Calculated properties

Formula, Space group, System, Method, Remark, Result
(111) surface of silicon with one Cl atop every top-layer Si atom, -, "etch step (*Si)2SiCl2 → the surface without it + SiCl2(g) (SiCl2 leaving; once the site has reacted with 1 HCl), periodic surface cell, 1.15 nm² in area", RPBE//r2SCAN+rVV10, r2SCAN+rVV10 missed its lab check on barriers; includes the strain of a crowded layer, "activation barrier 1.36 eV; reverse activation energy from an intermediate 0.43 eV; E_a,overall (largest rise from any state to a later one, incl. desorption) 1.36 eV"
monoclinic HfO2, P21/c, "Al on Hf's site next to interstitial H, in its lowest form at each charge", DD-r2SCAN, not checked against measurements, "lowest principal value of the defect elastic dipole, q = -2, Fermi energy at the valence-band maximum (expansion positive) -13.9 eV; middle eigenvalue of the elastic dipole tensor, charge state -2, E_F at the valence band maximum (positive for lattice expansion) 0.8 eV; maximum principal elastic dipole, charge -2, E_F − E_VBM = 0 (positive for expansion) 5.2 eV"